Er2Hg3Ga (P3m1) was studied in r2SCAN, where its line resistivity at 8 nm linewidth and 300 K (square cross-section, r2SCAN) equals 95.5 micro-ohm cm.

Within r2SCAN+U, KCoPt2O6 (P-31m) is found to have a bulk modulus K of 67 GPa.

Hg3Mo8Se16 (R3m) was studied in r2SCAN+rVV10, where its E_f equals -0.65 eV atom⁻¹.

Within r2SCAN, Zn2BeO3 (Imm2) is found to have a ρ of 5.25 g/cc, a signed distance to the hull of all other phases (positive above) of 64 meV per atom and a cohesive energy per atom of 4.56 eV atom⁻¹.

Within r2SCAN, NiO2 (Pnnm) is found to have an E_f of -0.79 eV atom⁻¹.

Within Boltzmann equation in PET-OMat, on a structure that the potential relaxed and DFT didn't, CeSn7O16 (P-421m) (temperature: 300) is found to have an isotropic average of the lattice thermal conductivity κl at 300 K from MLP-based BTE calculations of 8.31 W/(m K), a MLIP-BTE lattice thermal conductivity κL in the best-conducting direction at 300 K of 8.55 W/(m K), a lattice contribution to the thermal conductivity at 300 K, minimized over direction (Boltzmann equation, ML interatomic potential) of 7.82 W/(m K), an anisotropy factor κ_lat(max)/κ_lat(min) at T = 300 K from the BTE with MLIP force constants of 1.09, a κL,avg (300 K, isotopically pure, BTE, MLIP) of 8.49 W/(m K) and an average phonon linewidth as a percentage of frequency at 300 K from a BTE calculation with a machine learning potential (MLP) of 1.35 %.

Within r2SCAN, InGa2AlS4 (P3m1) is found to have a bulk modulus K of 25 GPa.

Within r2SCAN, Tl3BiO3 (R3) is found to have a net magnetization of 0.00 μB/atom.